DFT results

PBE0-D3(BJ)//ωB97X-D3(BJ) run on the gas-phase dissociative electron attachment e⁻ + Cu(OAc) → Cu + OAc⁻ (remark: not checked against measurements) finished: thermodynamic energy threshold E_thr at 0 K = 0.15 eV
hybrid DFT (HSE06) run on interstitial hydrogen near the Si₃N₄/Si(001) heterointerface, 0.3 Å on the Si side of interface 2, coordinated by 1 N at charge +1 and by 1 Si at charge -1 (remark: one site in one model; the H stays a proton, with its electrons on the stack's own atoms) finished: M_tot (spin) for charge state 0 = 1 μ_B, H–N bond length, the shortest bond of the H atom, in charge state 0 = 1.014 Å, IAO atomic charge of H for the defect in charge state 0 = 0.30 e, largest Hirshfeld-projected spin on any one atom, an Si atom, charge state 0 = 0.44 μ_B
RPBE on rescaled rev-vdW-DF2 geometries run on substitutional Ta at a site 3.6 Å below the Cu(100) surface (remark: the same calculation in rev-vdW-DF2 missed its lab check on pure metals) finished: Ta-for-Cu substitution energy vs. solid tantalum and copper = 1.17 eV, E_seg (vs. equivalent site 5.4 Å deep, negative when this site is preferred) = 0.10 eV
harmonic transition-state theory on optB88-vdW//rev-vdW-DF2 run on SiC_ad → C_ad + Si_ad on the (101̄5) surface of Ru (remark: the same calculation in rev-vdW-DF2 missed its lab check on barriers) finished: log10(k_f/s⁻¹) at 200 °C = 11.3, log10(k_f/s⁻¹) at 300 °C = 11.6, log10(k_f/s⁻¹) at 400 °C = 11.8, log10 of the reverse rate coefficient in s⁻¹ per surface site at 300 °C, for unit coverages of the reacting species = 3.5
r2SCAN + a Boltzmann size-effect model run on orthorhombic LuSi (lutetium monosilicide) in Cmcm, no. 63, (100) single crystal, transport along [001], fully diffuse surface scattering (p = 0) (remark: not checked against measurements; its bulk resistivity comes from a calculation that missed its lab check) finished: electrical resistivity as a 5 nm thin film at 295 K = 12.3 μΩ-cm, electrical resistivity as a 10 nm thin film at 295 K = 10.7 μΩ-cm, electrical resistivity as a 20 nm thin film at 295 K = 9.92 μΩ-cm
BEEF-vdW + harmonic transition-state theory on rescaled rev-vdW-DF2 geometries and vibrations run on outward migration of atomic carbon at the silicon-terminated (101̄2) surface of TaSi₂, initial state: most stable subsurface site down to 2.15 Å, final state: most stable surface site, 1.0 C atoms nm⁻² (remark: not checked against measurements) finished: base-10 logarithm of the rate constant in s⁻¹ at 200 °C = 7.2, base-10 logarithm of the rate constant in s⁻¹ at 300 °C = 8.2, base-10 logarithm of the rate constant in s⁻¹ at 400 °C = 8.9
DFT (r2SCAN) run on am-InGaZnO₄, O atom (neighbours Ga at 1.93 Å (which has 4 O), Zn at 2.01 Å (5 O), Zn at 2.06 Å (4 O), In at 2.23 Å (6 O); 3.59 Å from the defect) at an O vacancy (charge +2; the missing O was bonded to 1 In and 3 Zn; nearest metals Zn at 2.0 Å, In at 2.2 Å, Zn at 2.4 Å, Zn at 2.7 Å and Zn at 3.3 Å) (remark: not checked against measurements; a learned potential made the glass; includes a lasting rearrangement of the glass; without the cell's charged background, about 0.2 eV higher per unit of positive charge; with the core hole its sign may differ) finished: initial-state chemical shift of the O 1s binding energy from its mean in the defect-free film = 0.54 eV, initial-state ΔBE(O 1s) vs. the same atom without the defect = 0.51 eV
HSE06 ΔSCF on r2SCAN+rVV10 geometries run on α-cristobalite SiO₂(101) slab with single (Q3) silanols at a coverage of 4.9 nm⁻², surface O atom (bonded to H, and to Cl of the adsorbate; accepting an H bond from O, donating an H bond to O; 1.4 Å above the adsorbate-free surface's top heavy atom) beside reacted ClF3 (split into ClF2HO (with OH from the slab, with no bond to the surface) and F (on Si)), at a coverage of 0.61/nm² (remark: its lab check passed, but had no case like this; other products may be lower) finished: O 1s binding energy (referenced to the vacuum level of the adsorbate-free surface, calibrated to one measured line) = 538.32 eV, O 1s BE shift from the substrate signal = 0.37 eV
ωB97M-V//r2SCAN+rVV10 run on amorphous HfO₂ film surface with an areal OH density of 6.7/nm², reaction HfCl4 → HfCl3* + Cl* at a full inhibitor layer of 2,2,6,6-tetramethyl-3,5-heptanedione (enol) (bound by Hthd + OH* → C11H19O2* + H2O; 1.7 per nm²), lateral cell area: 1.19 nm² (remark: not checked against measurements; from a constrained structure, not a true saddle; one patch of a glass that a learned potential made; the top may be a constrained point on the way into the layer) finished: apparent barrier (transition state vs. separated reactants) = 0.60 eV, E_TS(inhibited) − E_TS(uninhibited), each at its best site = 3.15 eV
r2SCAN-D4//ωB97X-D3(BJ) run on gas-phase dissociative ionization e⁻ + AlH(OMe)2 → AlH(OMe)⁺ + OCH3 + 2 e⁻ (remark: not checked against measurements) finished: thermodynamic energy threshold E_thr at 0 K = 11.61 eV
LC-ωPBE-D3(BJ)/SMD//B3LYP-D4 with no outer waters run on aqueous-phase ligand substitution [Ba(H₂O)₉]²⁺ + H₃SiO₄⁻ → [Ba(H₃SiO₄)(H₂O)₇]⁺ + 2 H₂O, ligand, in any protonation state: silicate (remark: the same calculation in ωB97M-V/SMD missed its lab check; the method's mean absolute error on like measurements is 8.8 log units) finished: log10 K_assoc at T = 25 °C = 5.0
HSE06 on r2SCAN geometries run on amorphous In-Ga-Zn-O (In:Ga:Zn = 1:3:2), O atom (bonded to 1 In, 1 Ga and 2 Zn; 2.01 Å from the defect) at interstitial H (charge +1; as a hydroxyl; nearest metals Zn at 2.4 Å, Zn at 2.5 Å, In at 2.6 Å, Ga at 2.6 Å and In at 2.7 Å) (remark: such values missed their lab check; a learned potential made the glass) finished: ¹⁷O quadrupole coupling C_Q (eQV_zz/h) = 2.71 MHz
RPBE//PBE0-D3(BJ) run on gas-phase reaction EtCpH → cyclo[C(CH2)CH2CHCHCH] + CH3, EtCpH: 1-ethylcyclopentadiene finished: molar reaction enthalpy at 298 K = 242.9 kJ/mol
hybrid DFT (HSE06) run on O vacancy decorated with 2 H atoms near the amorphous HfO₂/amorphous In₂O₃ interface, 1.0 Å deep in a-HfO₂, measured from interface 1 (remark: one site in one model) finished: M_tot (spin) for charge state +2 = 0.00 μ_B
optB88-vdW//rev-vdW-DF2 run on Co/Si-terminated CoSi₂(110) with adsorbed SiCl₂SiCl₃ (remark: the same calculation in rev-vdW-DF2 missed its lab check) finished: ΔE_form with HCl, SiH₄ and H₂ gases as the energy reference = -5.63 eV
ωB97M-V//ωB97X-D3(BJ) run on gaseous GaHCl, name: chlorohydridogallium finished: cation energy change on optimisation from the neutral molecule's geometry = -1.19 eV, energy of the relaxed anion relative to the anion at the neutral geometry = -0.52 eV
DFT (r2SCAN) run on cubic Mo (molybdenum) in Im3̄m, no. 229, C-C pair (interstitial C), supercell of 108 sites, d(C–C) = 2.45 Å, 3 host neighbors in common, CN(C–Mo) = 6 each finished: change in relaxation volume upon pair formation = -0.2 Å3, largest displacement among the host lattice atoms = 0.52 Å, net Bader charge of carbon = -1.41 e, minimum C-Mo distance = 1.93 Å
transition-state theory on r2SCAN+rVV10 (no better than guessing on published processes) run on bare Cu(111) versus amorphous SiO2 with 4.1 OH per nm², initial uptake of bis(cyclopentadienyl)cobalt after the inhibitor acetic acid (100 Pa; a layer with a one-molecule gap in each cell wherever it stays), precursor at 10 Pa (remark: this method missed its lab check on sticking probabilities; first steps on ideal surfaces, not a film's selectivity; one patch of a glass that a learned potential made; the slab has a lower form; this approach missed its lab check on selectivity; uptake on Cu(111) is rough) finished: log10 of the ratio of the uptake rate on Cu(111) to that on SiO₂ at 150 °C = -1.1, log10 of the ratio of the uptake rate on Cu(111) to that on SiO₂ at 250 °C = -1.0
ωB97M-V//ωB97X-D3(BJ) run on gaseous Ni(CO)(PH3), name: carbonyl(phosphine)nickel (remark: not checked against measurements; unsure, as CCSD(T) disagrees; the double hybrid and the other functionals disagree) finished: IP_vert = 6.74 eV, adiabatic IE = 6.41 eV
r2SCAN+rVV10 run on HfSiO₄ in non-crystalline form, one H2O molecule, transition state at a single cell's bottleneck: centre to nearest atom of the empty glass 1.37 Å, shortest guest–glass separation H···O 1.70 Å (remark: a learned potential made the glass; bonds of the glass change; for the intact gas, which may also react with the glass; the barrier is only a lower bound for its path) finished: net AIM charge on the molecule = 0.01 e, maximum intramolecular bond length d_max = 0.990 Å, maximum displacement magnitude among the glass matrix atoms = 1.29 Å, distortion energy of the glass matrix = 1.80 eV
r2SCAN+rVV10 run on hydroxylated wz-ZnO(0001) slab with a bridging OH surface density of 5.6 nm⁻², reaction O-H* + Hf(NMe2)4 → O-Hf(NMe2)3* + HNMe2 (Hf(NMe2)4 = tetrakis(dimethylamido)hafnium), lateral cell area: 1.08 nm² (remark: not checked against measurements; the polar slab has an unscreened field) finished: ΔE_rxn (separated reactants → adsorbed products) = -3.69 eV, E(separated products) − E(separated reactants) = -2.77 eV, reaction energy between isolated reactants and isolated products, surface annealed = -3.51 eV, by-product desorption energy = 0.93 eV
transition-state theory on r2SCAN-D4//ωB97M-V with Lindemann falloff run on the gas-phase reaction SiClI3 → SiClI + I2 (remark: the same calculation in ωB97M-V missed its lab check on main-group rates; the saddle lies below the separated products) finished: log10 of the rate constant in s⁻¹ at 300 °C in 100 Pa of N₂ = -11.2
PBE0-D3(BJ)//ωB97X-D3(BJ) run on gas-phase dissociative electron attachment e⁻ + NbCl4(NHMe) → NbCl4 + NHMe⁻ (remark: not checked against measurements) finished: thermodynamic energy threshold E_thr at 0 K = 2.26 eV
HISS run on interstitial H near the interface of Al2O3 on GaN(0001), 3.5 Å into the GaN from interface 2, the N face, (000-1), of GaN against Al2O3, bonded to 1 N at charge +1, bonded to 3 Ga at charge -1 (remark: one site in one model; a metastable level in HSE06; the H stays a proton, with its electrons on the stack's own atoms; its depth differs with its charge; the same calculation in HSE06 missed its lab check) finished: E_t − E_v (0/-1), GaN = 2.26 eV
HISS run on V_O near the a-Al₂O₃/a-SiO₂ interface, z = 3.0 Å into a-SiO₂ (z = 0 at interface 2), bonding neighbors: 2 Si (remark: one site in one model; a metastable level in HSE06; not converged with the cell's size; the same calculation in HSE06 missed its lab check) finished: trap energy E_T − E_V for the +2/+1 transition, with respect to the a-Al₂O₃ valence band = 2.95 eV
r2SCAN+rVV10 with HSE06 band edges run on ZnTe in F-43m, Au on Zn's site, with chemical potentials relative to the elements of 0 eV for Au and 0 eV for Zn (remark: not checked against measurements) finished: ΔE_f(q = 0) with the Fermi energy at the VBM = 2.06 eV, ΔE_f(q = -1) with the Fermi energy at the VBM = 2.37 eV, energy of defect formation with the Fermi level at the gap centre = 1.21 eV
r2SCAN-D4/SMD//B3LYP-D4 run on breaking of the Si-Ge bond in a cluster model of SiGe, Si(GeH₃)(OH)₂-GeH₃, on reaction with H₂F₃⁻ in the aqueous phase, 3 added explicit waters, c(etchant) = 1 mol/L, along the associative path (remark: this method missed its lab check; ωB97M-V's barriers for Ge and SiGe are far above those from measured etch rates) finished: ΔG‡ at 25 °C (maximum rise in G from the reactants or any prior minimum) = 44.3 kJ/mol, log10 of the reaction rate per bond in 1/s from the Eyring equation at 25 °C with 1 M etchant = 5.0
ωB97X-D3(BJ) run on gaseous ZrBr2⁺, doublet, cation of: zirconium dibromide finished: zero-point energy correction = 0.047 eV
r2SCAN + spin-orbit coupling + Boltzmann transport with a constant mean free path run on 4H-metallic silver in P6₃/mmc, no. 194, relaxed using the r2SCAN functional (remark: not checked against measurements) finished: orbital MR (B ⊥ I, Bλ = 100 T nm, three-axis average) = 1.2 %, orbital MR (B ⊥ I, Bλ = 1000 T nm, three-axis average) = 21 %, three-axis-averaged longitudinal orbital magnetoresistance at Bλ = 100 T·nm = 0.053 %, three-axis-averaged longitudinal orbital magnetoresistance at Bλ = 1000 T·nm = 1.2 %
hybrid DFT (HSE06) run on a Si dangling bond (backed by three Si) with added Cl near the interface of Al2O3 on Si(001), 0.9 Å into the Si from interface 1, the upper (001) face of Si against Al2O3 (remark: one site in one model; shallow levels aren't counted; a lower structure may be missing; the passivant also bonds to other atoms) finished: q for all E_F within the Si band gap = 0.00 e
r2SCAN+rVV10//rev-vdW-DF2 run on Al(acac)(CH₃)* on Rh(211), acac: acetylacetonate (remark: the same calculation in rev-vdW-DF2 missed its lab check; the slab's lower magnetic state isn't used) finished: E_f (vs. Al(s), CH₄(g), H₂O(g), H₂(g)) = 1.23 eV
r2SCAN+rVV10 on rescaled r2SCAN geometries run on cubic PtAl₂ (platinum dialuminide) in Fm3̄m, no. 225, C trapped at a vacancy of Al, 4 Al and 1 Pt around the C atom, Pt of the host moved out of lattice position (remark: not checked against measurements; a lower, broken-up form of the interstitial isn't counted) finished: E_b of interstitial C to the vacancy (no ZPE, E_b > 0 for attraction) = 1.18 eV, zero-point-corrected vacancy binding energy E_bind of interstitial C (ZPE from r2SCAN, positive when binding is favorable) = 1.19 eV